pristine W(110) compared to a-SiO2 with a surface OH density of 4.1 per nm², initial uptake of (cyclopentadienyl)tris(dimethylamido)hafnium after the inhibitor thiophene (100 Pa; a layer with a one-molecule gap in each cell wherever it stays), precursor partial pressure 10 Pa by transition-state theory on rev-vdW-DF2//r2SCAN+rVV10 (no better than guessing on published processes) (remark: this method missed its lab check on sticking probabilities; first steps on ideal surfaces, not a film's selectivity; one patch of a glass that a learned potential made; the slab has a lower form; this approach missed its lab check on selectivity; uptake on W(110) is rough) → log10 of the uptake rate on W(110) over that on SiO2 (150 °C) -0.9, log10 of the uptake rate on W(110) over that on SiO2 (250 °C) -2.8, log10 of the uptake rate on W(110) over that on SiO2 (350 °C) -4.0